Calculated properties

Within r²SCAN+rVV10, the hexagonal B1 Mg3 Sb3 (11-20) surface in P63/m is found to have a surface energy of 0.39 J/m2.

Within DFT-r2SCAN, tetragonal Co1 Ir3 in I4/mmm is found to have a largest atomic moment of 2.08 μB, a magnetisation of 0.57 T, a size of the spin polarisation at Fermi level of 22 % and a lead of parallel spins over the best other order of 5 meV per magnetic atom.

Within r²SCAN+rVV10, orthorhombic In2 N4 Na1 Sb1 in Pmn21 is found to have a calculated band gap of 0.88 eV.

hexagonal N2 W1 Zn1 in P63/mmc was studied in DFT-r2SCAN (remark: with spin-orbit coupling), where its energy above competing phases equals 42 meV/atom.

monoclinic Ag2 Pt1 S3 in C2/m was studied in r²SCAN+rVV10, where its shear modulus equals 16 GPa and its Young's modulus equals 44 GPa.

orthorhombic cadmium tellurate (CdTeO4) in Pbcn was studied in DFT-r2SCAN, where its shear modulus equals 45 GPa and its Young's modulus equals 119 GPa.

CoCu2Be8Al in R3m was studied in DFT-r2SCAN, where its shear modulus equals 150 GPa and its Young's modulus equals 338 GPa.

Within r²SCAN+rVV10, orthorhombic Ag1 Cr1 Cs2 Te4 in Fddd is found to have a bulk modulus of 16 GPa.

orthorhombic Au1 K2 Na1 in Cmcm was studied in r²SCAN+rVV10, where its density equals 3.12 g/cm³, its energy above competing phases equals 47 meV/atom, its cohesive energy equals 1.81 eV/atom and its states at Fermi level equals 0.32 per eV per atom.

monoclinic Hf1 O2 Se2 Zr1 in P21 was studied in DFT-r2SCAN, where its shear modulus equals 58 GPa and its Young's modulus equals 152 GPa.

Within r²SCAN+U+rVV10, triclinic Cr9Si2O15(CH3)2(BO3) in P-1 is found to have a largest atomic moment of 2.40 μB, a magnetisation of 0.00 T and a lead of parallel spins over the best other order of -89 meV per magnetic atom.

Within r²SCAN+rVV10, neutral V(Te) in cubic Bi1 La1 Sr1 Te1 in F-43m is found to have a change of the net moment by a vacancy of 1.01 μB.

Within DFT-r2SCAN, tetragonal C4 Nb1 Ti4 in I4/m is found to have a bulk modulus of 222 GPa.

Ti3Al2Si4 in Imm2 was studied in DFT-r2SCAN, where its formation energy equals -0.54 eV/atom.

Within DFT-r2SCAN, neutral V(Mg) in tetragonal Cu1 Mg2 Rh1 Sb2 in P-4m2 (Mg-rich conditions) is found to have a formation energy of 1.89 eV.

Within DFT-r2SCAN, the (-211) surface of Li2MgGa4Te8 in P1 is found to have a surface energy of 0.36 J/m2.

Within r²SCAN+rVV10, trigonal Hg13 Te2 in P-3m1 is found to have a formation energy of 0.01 eV/atom.

Within DFT-HSE06, orthorhombic Al1 P1 Se4 Si1 Zn2 in C222 is found to have a calculated least direct gap of 2.69 eV and a calculated band gap with spin-orbit coupling of 2.59 eV.

The (107) surface of YHf2Re6 in I41/amd was studied in DFT-r2SCAN, where its surface energy equals 2.85 J/m2.

Within DFT-r2SCAN, cubic As1 P1 Pt1 in P213 is found to have a shear modulus of 115 GPa and a Young's modulus of 282 GPa.

Within r²SCANh, triclinic Cd8 Cu15 In1 S24 Si8 Te8 in P1 is found to have a net magnetic moment of 0.00 μB/atom.

cubic O7 Pt2 Sc2 in Fd-3m was studied in DFT-r2SCAN, where its density equals 8.20 g/cm³, its energy above competing phases equals -57 meV/atom and its cohesive energy equals 5.72 eV/atom.

Within HSE06 with spin-orbit coupling, tetragonal Cu1 In2 Li1 S4 in I-4 is found to have a calculated band gap of 2.02 eV.

Within r²SCAN+rVV10, monoclinic B3 C1 K2 N2 Sr1 in C2 is found to have a volume of 24.8 Å³/atom.

Within a fit to the RPA's screening (on r²SCAN's bands), sinoite (disilicon dinitride oxide) is found to have an inverse range of the screening of 1.39 Å⁻¹.

Within DFT-r2SCAN, monoclinic Ca1 O8 Sr1 U2 in P21/m is found to have a density of 7.65 g/cm³, an energy above competing phases of 6 meV/atom and a cohesive energy of 6.59 eV/atom.

rhombohedral Ca3 Co6 La2 in R-3m was studied in DFT-PBEsol (remark: the magnetic order is undecided), where its net magnetic moment equals 0.00 μB/atom.

hexagonal Cu1 Ge1 Ti1 in P-62m was studied in DFT-r2SCAN, where its largest atomic moment equals 0.75 μB, its magnetisation equals 0.00 T, its size of the spin polarisation at Fermi level equals 0.00 % and its lead of parallel spins over the best other order equals -50 meV per magnetic atom.

orthorhombic Be2 Po1 Te1 in Pmc21 was studied in r²SCAN+rVV10, where its formation energy equals -0.28 eV/atom.

Within r²SCAN+U, orthorhombic Ca12 Cr11 O48 Ta1 in C222 is found to have a shear modulus of 29 GPa and a Young's modulus of 79 GPa.

the cubic Co1 Cu12 (1 1 1) surface in Im-3 was studied in DFT-PBEsol, where its work function equals 4.69 eV.

trigonal Ge8 In2 N14 Pb1 Sr1 in P3 was studied in DD-RSH-CAM with spin-orbit coupling, where its calculated excess of the least direct gap over the band gap by DD-RSH-CAM equals 0.19 eV.